Simulation summary

formula	symmetry	case	experiment	method	remark	result
monoclinic Sn3HgSbP	P2_1/m	-	-	DFT (PBEsol)	-	shortest distance between two atoms 2.631 Å
triclinic BiSrAsO5	P-1	-	-	hybrid DFT (HSE06)	-	lattice constant a 5.917 Å; lattice constant b 7.120 Å; lattice constant c 7.146 Å
V11Ir	Immm	(001) surface, 18.7 Å film	-	vdW-DF-C09	-	calculated band gap 0.00 eV
TiNbMoCo	Imm2	(100) surface, 11.1 Å film	-	DFT (PBEsol)	-	work function 4.11 eV
monoclinic Hg3S2Se	Cm	In_{Hg} (next to 3 S and 1 Se), 1 in 18	-	SOGGA11	-	calculated widest gap near the Fermi level 0.256 eV; calculated gap between filled and empty levels 0.000 eV
tetragonal BiAu7Ba2	P-4m2	Cd_{Bi}, 1 in 4	-	DFT (r2SCAN)	-	lattice constant a 4.555 Å; lattice constant c 12.12 Å; mean distance from the doped site to its 8 nearest neighbours 2.967 Å; change in volume per atom -0.532 %
chalcopyrite SnZnSb2	-	P_{Sn}, 1 in 8	-	hybrid DFT (HSE06)	-	calculated gap between filled and empty levels 0.000 eV
triclinic Sn5Ge3Si6	P1	Sn_{Si}⁰ (next to 2 Ge, 1 Si and 1 Sn), 28-atom cell	-	DFT (r2SCAN)	-	calculated widest gap near the Fermi level 0.320 eV; calculated gap between filled and empty levels 0.320 eV
monoclinic W3NbS4Te4	Pm	As_{S} (site 2 of 4), 1 in 8	-	r2SCAN+D3(BJ)	-	lattice constant a 5.873 Å; lattice constant b 3.402 Å; lattice constant c 13.45 Å; mean distance from the doped site to its 3 nearest neighbours 2.559 Å; change in volume per atom 0.536 %
trigonal Ca3N2 (11-20)	P-3m1	5.8 Å film	bulk Ca3N2 (α, anti-bixbyite, Ia-3): band gap 1.55 eV	hybrid DFT (HSE06)	-	calculated smallest direct gap 1.274 eV
monoclinic AlGa3P3As	Pm	Ga_{P}⁰ (next to 2 Al and 2 Ga), 32-atom cell	-	hybrid DFT (HSE06)	-	calculated widest gap near the Fermi level 1.039 eV; calculated gap between filled and empty levels 0.148 eV
Cr4AlTe8	F-43m	-	-	MACE-MPA-0 (machine-learned potential)	-	formation energy -0.27 eV per atom
monoclinic Mo8W2Ta (110)	C2/m	8.3 Å film	-	r2SCAN+SOC	-	work function 4.12 eV
Sc3Ir6Al2Ga19	P1	middle pair	-	DFT (r2SCAN)	-	density of states within about 0.4 eV of the Fermi level 0.398 states/eV per atom
tetragonal URb2O4 (100)	I4/mmm	8.7 Å film	-	DFT (PBEsol)	-	calculated band gap 1.36 eV
LiMoS2	P-1	neutral Mo-on-Li antisite (site 1 of 2), 32-atom cell	-	AM05	-	net spin moment of the cell 1 μB; largest spin moment on one atom 0.570 μB
A15 PdV3	-	As_{Pd}, 12.5% As	-	hybrid DFT (HSE06)	-	density of states within about 0.4 eV of the Fermi level 0.681 states/eV per atom
tetragonal Al5PdRh4	P4/mmm	V_{Pd}⁰, 40-atom cell	-	DFT (r2SCAN)	-	density of states within about 0.4 eV of the Fermi level 0.282 states/eV per atom
cubic SnNi7	Fm-3m	-	-	OFR2	-	density of states within about 0.4 eV of the Fermi level 1.219 states/eV per atom; spin polarisation near the Fermi level -48.95 %; largest spin moment on one atom 0.685 μB
hexagonal Pt3Cr (0001)	P6_3/mmc	11.2 Å film	-	hybrid DFT (HSE06)	doubtful: the cells may be in different spin or electronic states, so their differences needn't come from the stated change	net magnetic moment 0.85 μB per atom
rhombohedral Mo7Ti	R-3m	V_{Mo}⁰ (site 3 of 3), 32-atom cell, Ti-rich	-	r2SCAN+SOC	doubtful: it includes the strain energy of another functional's geometry	formation energy 3.89 eV
rhombohedral HfSc2Mg	R-3m	V_{Hf}⁰, 36-atom cell	-	DFT (r2SCAN)	-	density of states within about 0.4 eV of the Fermi level 1.107 states/eV per atom
tetragonal IrNb	P4/mmm	-	-	DFT-LDA	-	density of states within about 0.4 eV of the Fermi level 0.849 states/eV per atom
InSb5Se4Te5	-	sheet	-	DFT (r2SCAN)	-	lattice constant a 4.148 Å; lattice constant b 11.13 Å; height between the outermost atoms 7.465 Å
HgZn2Se2Te	P3m1	(11-20) surface, 4.2 Å film	-	MS0	-	electron affinity 3.59 eV
cubic AlZnPdTi (110)	F-43m	4.4 Å film	-	r2SCAN+SOC	-	work function 4.46 eV
monoclinic ZnCd2Te3	Cc	S_{Te} (site 2 of 3), 1 in 18	-	hybrid DFT (HSE06)	-	calculated widest gap near the Fermi level 1.651 eV; calculated gap between filled and empty levels 1.651 eV
cubic perovskite NbBaO3	Pm-3m	Mo_{Nb}, 1 in 8	-	hybrid DFT (HSE06)	-	largest spin moment on one atom 2.129 μB
tetragonal Pt2Ge	I4/mmm	Al_{Ge}, 1 in 8	-	hybrid DFT (HSE06)	-	density of states within about 0.4 eV of the Fermi level 0.232 states/eV per atom
monoclinic MnV2Br6	C2/m	sheet, 2 layers	-	hybrid DFT (HSE06)	not the ground state	largest spin moment on one atom 4.665 μB
tetragonal SnCdNa2S4	I-4	Li_{Na} (site 2 of 2), 1 in 8	-	DFT (r2SCAN)	-	substitution energy 0.12 eV
hexagonal Ag7Pd2	P-62m	-	-	EAM (force field)	-	bulk modulus 109 GPa